Crystal, Symmetry, Method, Remark, net spin moment [μ_B/atom]
LaNiCu, P-6m2, r²SCAN, -, 0.0
Y2Cu2In, P4/mbm, r²SCAN, -, 0.0
1T'-tantalum ditelluride, No. 12, r²SCAN+rVV10, -, 0.0
Ru₃LaC, No. 221, r²SCAN, -, 0.0
SnCs₂BrF₅, No. 107, r²SCAN+rVV10, -, 0.0
Ir₂TiMgSb₂, No. 122, r²SCAN, -, 0.0
LaLi₃I₆, No. 12, r²SCAN+rVV10, -, 0.0
GaLaSr, No. 63, PBE, -, 0.0
BiPd₂Y, No. 225, r²SCAN, -, 0.0
BiCs₃Te₄, No. 1, r²SCAN+rVV10, -, 0.0
Pt₂BaRaSi₂, No. 4, r²SCAN, -, 0.0
Cs₃As₂Cl₉, No. 164, r²SCAN+rVV10, -, 0.0
SnNiLu, No. 62, r²SCAN, -, 0.0
Ir₃SmB₂, No. 191, r²SCAN, 4f moments left out, 0.0
SnSr₂F₆, No. 129, r²SCAN+rVV10, -, 0.0
Na₂SnCl₆ (sodium hexachlorostannate), No. 146, r²SCAN+rVV10, -, 0.0
Al₂Ba₃Si₂H₂, No. 166, r²SCAN+rVV10, -, 0.0
WSeS (tungsten sulfoselenide), No. 62, r²SCAN+rVV10, -, 0.0
ScTlO₂, No. 166, r²SCAN+rVV10, -, 0.0
K3SrAlO4, C2, PBE, -, 0.0
SrCdZnF6, Aea2, r²SCAN, -, 0.0
CuSiBSe₄, No. 82, r²SCAN, -, 0.0
Ni₂NdAs₂, No. 62, PBEsol, 4f moments left out, 0.0
KAg2ScCl6, P21, r²SCAN+rVV10, -, 0.0